First-principles data

the first transition state in the aqueous cleavage of the Si-H bond of Si(SiH3)2(OH)-H (a cluster model of silicon) by water (helped by H3PO4) (3 further explicit waters, etchant at 1 mol/L, associative path; at this point: Si-O forms and 2 H transfers) was studied in B3LYP-D4/C-PCM, where its Si–H distance to the leaving group equals 1.545 Å, its abs(ν_imag) equals 521 cm-1, its forming Si–O bond distance equals 1.822 Å and its entering group–reaction centre–leaving group angle equals 167 °. the third transition state in the aqueous cleavage of the Si-H bond of Si(SiH3)2(OH)-H (a cluster model of silicon) by OH⁻ (3 further explicit waters, etchant at 1 mol/L, associative path; at this point: H transfer) was studied in B3LYP-D4/C-PCM, where its Si–H distance to the leaving group equals 3.419 Å and its abs(ν_imag) equals 1006 cm-1. Within ωB97X-D3(BJ), the transition state for the insertion reaction SiH(CH3)3 + SiF2 → CH3Si(CH3)2SiHF2 in the gas phase (via the spin-singlet route) is found to have an interatomic distance R(Si-H) of the cleaving bond of 1.79 Å, a MBO of the breaking Si–H bond of 0.37, an interatomic distance of the nascent Si-Si bond of 2.39 Å, a Mayer bond order (MBO) of the Si–Si bond being formed of 0.80, a forming Si–H bond length of 1.69 Å and a MBO of the forming Si–H bond of 0.55.